Formula; Symmetry; System; Method; ⟨dNN⟩ [Å]; Film thickness (nucleus to nucleus) [Å]; Shortest nearest-neighbor distance [Å]
PtCuAl3; P3m1; (11-20) surface, 8.5 Å film; DFT (PBE); 2.499; 6.540; 2.458
strontium platinum germanide SrPtGe3; I4mm; (100)-oriented surface, t_film = 4.5 Å; DFT (PBEsol); 2.647; 3.041; 2.478
Ta2AsP(010) surface; Imm2; t_film = 6.8 Å; DFT (PBEsol); 2.505; 5.613; 2.468
Nb(110) surface; -; t_film = 11.7 Å; DFT (PBE); 2.799; 9.147; 2.783